Calculated properties

Fe₂Ni₃Al₅ (C2/m) / DFT-PBEsol / computed E_g 0.00 eV
ZnInAlS₄ (R3m) / DFT-PBE / E_f -0.73 eV per atom
TiTaSi₄ (C2/m) / DFT (r2SCAN) (remark: doubtful: it includes the strain energy of another functional's geometry) / E_f -0.40 eV per atom
zinc telluride, point defect Al_Zn, 1 of 16 replaced / DFT (r2SCAN) / lattice parameter along the a axis 6.140 angstrom / average bond length at the dopant site (4 nearest neighbors) 2.691 angstrom / ΔV_atom/V_atom 1.254 %